1. Li₂CdI₄ (Cmmm, no. 65): r2SCAN+D3(BJ) volume 30.7 Å^3/atom
2. Cs2MgPbS4 (I-42m): HSE06 mass density 4.171 g/cm3, average nearest-neighbor distance ⟨dNN⟩ 2.748 Å, lattice constant a 8.471 Å, lattice parameter c 6.941 Å, mean separation ⟨d⟩ between sulfur and its 2 closest neighbors 2.513 Å
3. kesterite CZGS, (100)-plane biaxial strain: +1%: r2SCAN+rVV10 volume 18.4 Å^3/atom
4. ReSn₄ (I4/mmm, no. 139): PBEsol calculated band gap Eg 0.00 eV